r2SCAN+rVV10 predicts that KLiPuBr6 in P-31c, No. 163 has an electron effective mass of 26.00 electron masses.
r2SCAN meta-GGA gives AgIn2S3Cl in R-3m, No. 166 an electron effective mass of 0.20 electron masses.
r2SCAN+rVV10 gives Cs2ZrAg2Po4 in C222, No. 21 an electron effective mass of 0.70 electron masses.
r2SCAN meta-GGA predicts that Cu4GeP10 in R3m, No. 160 has an electron effective mass of 0.23 electron masses.
r2SCAN meta-GGA predicts that GdSb2O4I in P4/mmm, No. 123 has an electron effective mass of 0.23 electron masses.
r2SCAN meta-GGA gives LiY2IrO6 in P21/c an electron effective mass of 6.60 electron masses.
r2SCAN meta-GGA gives MgZr2O5 in Cmcm an electron effective mass of 1.70 electron masses.
r2SCAN meta-GGA gives argyrodite-type Ag7AsS6 an electron effective mass of 0.31 electron masses.
r2SCAN+U gives Na2MnF5 in P21/c an electron effective mass of 50.00 electron masses.
r2SCAN+rVV10 gives Na4Dy3TmSe8 in R-3m an electron effective mass of 0.54 electron masses.
r2SCAN meta-GGA predicts that KSH in P2_1/m, No. 11 has an electron effective mass of 0.44 electron masses.
r2SCAN+rVV10 gives BaRh2F12 in P-1, No. 2 an electron effective mass of 21.00 electron masses.
r2SCAN+U+rVV10 gives TlCdMnCl5 in C2/c, No. 15 an electron effective mass of 1.80 electron masses.
r2SCAN+rVV10 gives Mg2In2Te5 in P-3m1 an electron effective mass of 0.16 electron masses.
r2SCAN+rVV10 gives C16H10HgN4S4 in C2, No. 5 an electron effective mass of 0.70 electron masses.
r2SCAN meta-GGA gives K3Mg2SbO6 in C2/m, No. 12 an electron effective mass of 0.44 electron masses.